- TaV2N (C2/m), (001) surface, 8.4 Å film: DFT-PBEsol E_vac − EF 3.7 eV